DFT results

Formula & Space group & System & Functional & Remark & Highest-frequency Γ mode without LO–TO splitting [1/cm] \\
\hline
L10 manganese aluminum & - & -0.8% (110) biaxial strain & r²SCAN & without LO-TO splitting & 333 \\
RuPdP & P4/nmm & - & MACE-MPA-0 (machine-learned potential) & without LO-TO splitting & 402 \\
CaZn$_{3}$SeTe$_{3}$ & R3m & +0.8% (0001) biaxial strain & PBEsol & without LO-TO splitting & 227 \\
cesium hexabromotungstate(V) (CsWBr$_{6}$) & R$\bar{3}$m & +4.5% (0001) biaxial strain & HSE06 & without LO-TO splitting & 230 \\
TiAl3-type TaNi$_{3}$ & - & +2.4% (100) biaxial strain, out-of-plane dimension fixed & r²SCAN & without LO-TO splitting & 234 \\
Ba$_{2}$ZrMnO$_{6}$ (barium zirconium manganese oxide) & Fm$\bar{3}$m & - & HSE06 & not the ground state; without LO-TO splitting & 763 \\
ZrTiSb$_{2}$O & C2/m & - & PBEsol & without LO-TO splitting & 671 \\
Ti4ZnInN2 & P-6m2 & - & r²SCAN & without LO-TO splitting & 592 \\
LiGaSeS & I2$_{1}$2$_{1}$2$_{1}$ & - & HSEsol & without LO-TO splitting & 375 \\
magnesium tantalate (MgTa$_{2}$O$_{6}$) & C2/m & - & HSE06 & without LO-TO splitting & 889 \\
magnesium hafnate (MgHfO$_{3}$) & R3c & - & r²SCAN & without LO-TO splitting & 774 \\
SrCaTe6 & P-4 & - & PBEsol & without LO-TO splitting & 160 \\
GeSb3 & R-3m & - & HISS & without LO-TO splitting & 183 \\
mercury(II) cyanamide (HgCN$_{2}$) & P2$_{1}$/c & - & rVV10 & without LO-TO splitting & 2026 \\
CuAl & Pmmm & on the lattice of PtAl & HSE03 & without LO-TO splitting & 199 \\
AgNi2AlO4 & I-42m & +1.2% biaxial strain in the (110) plane & SevenNet-l3i5 (machine-learned potential) & doubtful: the cells may differ in a second way, such as a distortion that only some of them made, so their differences needn't come from the stated change; without LO-TO splitting & 662 \\
Hg2Zn3SSe4 & R3m & +2.4% biaxial strain in the (11-20) plane & PET-OMAD-S (machine-learned potential) & without LO-TO splitting & 291 \\
NaBaP & P-62m & - & PBEsol & without LO-TO splitting & 208 \\
In3GaPSb3 & Pm & +1.5% shear strain between [001] and [010] & SevenNet-l3i5 (machine-learned potential) & without LO-TO splitting & 295 \\
Hf2TiS6 & P-3m1 & - & MACE-MPA-0+D3(BJ) (machine-learned potential) & without LO-TO splitting & 343 \\
VAg & P4/nmm & at 16 GPa & CHGNet 0.3.0 (machine-learned potential) & doubtful: it relaxed to a cell whose proportions differ from the given one's by over 8%; without LO-TO splitting & 242 \\
Tl$_{3}$H$_{2}$F & Immm & at p = 1.5 GPa & MACE-MPA-0 (machine-learned potential) & without LO-TO splitting & 442 \\
BaYCa2Pt & P4/mmm & - & PET-OMat-S (machine-learned potential) & without LO-TO splitting & 199 \\
Ni$_{2}$Ag$_{2}$SnSb (nickel silver tin antimonide) & P4mm & fixed Ag$_{2}$Au$_{2}$SnSb cell & PBEsol & without LO-TO splitting & 139 \\